Calculated properties

Formula & Symmetry & Case & Functional & Result \\
\hline
hexagonal NiPdSi & P6̄2m, #189 & - & GGA-PBE & length of lattice vector a 6.151 Å; c-axis length 3.508 Å; ρ 8.373 g/cm^3; average nearest-neighbour interatomic distance 2.379 Å; smallest interatomic separation 2.335 Å \\
Sc2GaAlO6 & R3 & Zr substituting for Sc (site 2 of 2), 1 in 8 & GGA-PBE & length of lattice vector a 5.192 Å; c-axis length 13.77 Å; doped-site bond distance d_avg, averaged over the 6 nearest neighbours 2.134 Å; relative change in volume per atom 1.900 % \\
hexagonal ReNbSi & P6̄2m, #189 & hafnium-on-niobium substitution, dopant: Hf, 16.7% & GGA-PBEsol & length of lattice vector a 6.832 Å; c-axis length 3.309 Å; doped-site bond distance d_avg, averaged over the 11 nearest neighbours 2.811 Å; relative change in volume per atom 0.927 % \\
ZrSnS4 & P3m1 & In substituting for Sn, 1 in 4 & r2SCAN+D3(BJ) & length of lattice vector a 3.673 Å; c-axis length 11.67 Å; doped-site bond distance d_avg, averaged over the 6 nearest neighbours 2.611 Å; relative change in volume per atom -1.006 % \\
rhombohedral copper gallium telluride & R3̄m, #166 & lead-on-copper substitution, site fraction 1/7 & GGA-PBE & length of lattice vector a 4.103 Å; c-axis length 19.88 Å; doped-site bond distance d_avg, averaged over the 6 nearest neighbours 3.073 Å; relative change in volume per atom 4.339 % \\
Ta2NbN3 & P-62m & - & GGA-PBEsol & length of lattice vector a 5.186 Å; c-axis length 2.892 Å; ρ 12.24 g/cm^3; average nearest-neighbour interatomic distance 2.082 Å; smallest interatomic separation 2.046 Å \\
InGaSe3 & - & sheet & GGA-PBE & length of lattice vector a 3.983 Å; geometric thickness (center to center of the outermost atoms) 6.544 Å \\
In3BAs4 & Pm & - & GGA-PBE & length of lattice vector a 6.801 Å; unit-cell edge length b 4.099 Å; c-axis length 7.209 Å; β (conventional cell) 90.12 degrees \\